* clean C54 TiSi2(001) surface, N atom (bonded to 2 C, and to Si and Ti of the surface) of intact adsorbed pyridine, adsorbate coverage of 0.64 per nm²: PBEsol ΔSCF on r2SCAN+rVV10 geometries (remark: not checked against measurements; the thin slab distorts; the surface is metastable, as it has a lower form) core-level N 1s binding-energy shift (relative to N bonded to 2 C in gaseous pyridine, after adding the adsorbate-free surface's work function) -1.90 eV
* heavily doped β-Ga2O3 (C2/m) in which H occupies 1.67% of the O positions (N_H = 9.5×10²⁰ cm⁻³), r2SCAN cell dimensions of the dopant-free crystal, periodic neutral dopants, site 3-fold coordinated by Ga (1 of these tetrahedral), local point group m, spin-orbit effects excluded: LAK on r2SCAN geometries (remark: not checked against measurements; another form is close in energy, and other methods may prefer it) Fermi level relative to the conduction band minimum in the rigid-band model of the undoped host with the same number of electrons 1.024 eV, N(E_F) of the undoped host with rigid bands filled to the same electron concentration 1.7e+21 per eV per cm³
* one Ag adatom on free-standing monolayer 1H-MoS2 with one Mo replaced by Nb: r2SCAN+rVV10 (remark: not checked against measurements) activation energy for penetration of the sheet from the site where it lands 7.10 eV
* bare Ru(0001), reaction HfCp(NMe2)3 → C11H22HfN3* + H* (by C-H scission; HfCp(NMe2)3 = (cyclopentadienyl)tris(dimethylamido)hafnium) at a full inhibitor layer of trimethoxy(propyl)silane (bound by Si(nPr)(OMe)3 → SiC6H15O3* + ½ H2; 1.9 per nm²), less one molecule per cell,, 1.57 nm² cell: rev-vdW-DF2//r2SCAN+rVV10 (remark: not checked against measurements) ΔE_TS (vs. separated reactants) -1.02 eV, transition-state energy relative to the adsorbed state 0.69 eV, inhibitor-induced shift in transition-state energy (inhibited minus uninhibited surface, each at its best site) 1.31 eV, reaction energy to the adsorbed products, relative to the separated reactants -1.77 eV
* SiMe3(OMe) adsorbed on amorphous SiO2 with 2.1 OSiMe3 and 2.1 OH per nm², adsorbed as the whole molecule, 0.69 per square nanometre: r2SCAN+rVV10 (remark: not checked against measurements; one small patch, and a learned potential made the glass) electronic adsorption energy ΔE_ads, exothermic negative -0.78 eV
* amorphous phase of In-Ga-Zn-O with 5:1:6 cation stoichiometry, O atom (bonded to 1 In, 1 Ga and 2 Zn; 2.86 Å from the defect) at interstitial H (charge +1; as a hydroxyl; nearest metals Zn at 2.5 Å, In at 2.5 Å, Ga at 2.6 Å, Zn at 2.7 Å and Zn at 3.0 Å): LAK on r2SCAN geometries (remark: such values missed their lab check; a learned potential made the glass; includes a lasting rearrangement of the glass) C_Q(¹⁷O) -2.01 MHz
* amorphous InGaZnO4, O atom (neighbours Ga at 1.93 Å (which has 4 O), Zn at 1.96 Å (3 O), In at 2.13 Å (5 O), In at 2.48 Å (5 O); 2.03 Å from the defect) at an O vacancy (charge +2; the missing O was bonded to 2 In and 1 Zn; nearest metals In at 1.9 Å, In at 2.3 Å, Zn at 2.4 Å, Ga at 3.4 Å and Ga at 3.5 Å), broadened by 1 eV, energy scale aligned to the experimental peak of ZnO: r2SCAN with a full core hole (remark: not checked against measurements; a learned potential made the glass; includes a lasting rearrangement of the glass) O K-edge absorption intensity at the top of peak 1 of 2 (as a cross section) 1.04 Mb, cross section at the 2nd of 2 maxima in the O K-edge NEXAFS 0.79 Mb
* NiAl (#221), uniaxial tension along [100] superimposed on a constant hydrostatic pressure of 4 GPa, other stress components relaxed, stress and strain relative to the hydrostatic state: DFT (r2SCAN) (remark: past the first instability in r2SCAN) length of the most stretched Ni–Ni bond at 40% tensile strain 3.976 Å, length of the most stretched Ni–Ni bond at 42.5% tensile strain 4.047 Å, length of the most stretched Ni–Ni bond at 45% tensile strain 4.118 Å, length of the most stretched Ni–Ni bond at 47.5% tensile strain 4.189 Å, length of the most stretched Ni–Ni bond at 50% tensile strain 4.260 Å, length of the most stretched Ni–Ni bond at 52.5% tensile strain 4.331 Å
* β-Si3N4(0001) surface with 6.0 NH2 and 6.0 NH groups per nm², etch step (*N)2Si(OH)2 + HCOOH(g) → (*N)Si(OCHO)(OH)2 + *NH (HCOOH breaking the Si-N back bond; once the site has reacted with 1 H2O; the site also has a dative bond to *NH2), lateral cell area of 1.50 nm²: transition-state theory on rev-vdW-DF2//r2SCAN+rVV10 (remark: r2SCAN+rVV10 missed its lab check on barriers) log10 of the rate per empty site in s⁻¹ for gas-phase reactant at 1 Torr crossing the barrier at 25 °C -35.6, log10 of the rate per empty site in s⁻¹ for gas-phase reactant at 1 Torr crossing the barrier at 250 °C -20.2, log10 of the rate per empty site in s⁻¹ for gas-phase reactant at 1 Torr crossing the barrier at 600 °C -11.8, log10 k_ads→TS (s⁻¹) at 25 °C, adsorbed state as reactant -35.4, log10 k_ads→TS (s⁻¹) at 250 °C, adsorbed state as reactant -15.2, log10 k_ads→TS (s⁻¹) at 600 °C, adsorbed state as reactant -4.4
* amorphous HfO2 with 6.7×10¹⁴ OH/cm², reaction [C2H5S]* + HfCl4 → Cl* + [C2H5S]HfCl3 at a full inhibitor layer of ethanethiol (bound by EtSH + OH* → C2H5S* + H2O; 3.3 per nm²), lateral cell area: 1.19 nm²: rev-vdW-DF2//r2SCAN+rVV10 (remark: not checked against measurements; from a constrained structure, not a true saddle; one patch of a glass that a learned potential made; the constraint may raise the top; the products lie above the transition state) ΔE_TS (vs. separated reactants) -0.35 eV
* amorphous Al2O3 with 7.2×10¹⁴ OH/cm², reaction [CH3O3S]* + MoCl5 → Cl* + [CH3O3S]MoCl4 at a full inhibitor layer of methanesulfonic acid (bound by MeSO3H + OH* → CH3SO3* + H2O; 3.6 per nm²), lateral cell area: 1.11 nm²: r2SCAN+rVV10 (remark: not checked against measurements; one patch of a glass that a learned potential made; the slab has a lower form) overall energy change of reaction from isolated reactants to isolated products 0.67 eV
* bare rutile SnO2(110), ordered monolayer of the thiol C12H26S (R-SH → RS* + H*, R = dodecyl, H* on a surface anion), surface density 4.66 molecules per nm², 2 in each cell: rev-vdW-DF2 (remark: this kind of calculation missed its lab check; sensitive to the slab's thickness; such tilts were far too large; the slab's gap closes, so charge may pass between its sides) avg. tail tilt vs. surface normal 37 degrees
* bare Si(001)-2×1, band of the bend of SiH bonded to C and two Si (mixed with the C-Si stretch of SiH3 bonded to C; skeletal bend at C bonded to four Si; the higher in wavenumber of 2 such; one mode per cell) at the reacting site after the step SiH4(g) → SiH3* + H* (at the two atoms of one dimer (bare Si and bare C)), lateral cell size 2.4 nm²: DFT-PBEsol (remark: not checked against measurements; the product may have lower forms; rough, from few k-points) I_IR per cell (in-plane, x + y) 160 km/mol
* the gas-phase reaction BH2(NMe2) → BH(NMe2) + H: a collision-limit estimate on r2SCAN-D4//PBE0-D3(BJ) (remark: not checked against measurements) log10 of an upper bound on the high-pressure rate constant in s⁻¹ at 200 °C -29.5, log10 of an upper bound on the high-pressure rate constant in s⁻¹ at 300 °C -21.3, log10 of an upper bound on the high-pressure rate constant in s⁻¹ at 400 °C -15.6
* Co(0001) (clean surface), reaction Ru(EtCp)2 → Ru(EtCp)* + EtCp* (Ru(EtCp)2 = bis(ethylcyclopentadienyl)ruthenium) at a full inhibitor layer of butanal (bound by butanal → C4H7O* + ½ H2; 6.1 per nm²), at a gas pressure of 10 Pa, in a 1.47 nm² simulation cell: transition-state theory on optB88-vdW//r2SCAN+rVV10 (remark: not checked against measurements; a structure isn't fully relaxed; a surface atom is drawn up, over an unknown barrier; from a constrained structure, not a true saddle; the top may be a constrained point on the way into the layer; with estimated vibrations) log10 of the rate constant from the adsorbed state in s⁻¹ at 250 °C -31.4
* gaseous BMe2(StBu)⁺, doublet, cation of: (tert-butanethiolato)dimethylborane: ωB97X-D3(BJ) distance between the central B atom and a coordinating C atom 1.553 Å, boron–sulfur distance 1.894 Å, C-B-C bond angle 128 degrees, smallest C–B–S bond angle 115 degrees, maximum C-B-S angle 117 degrees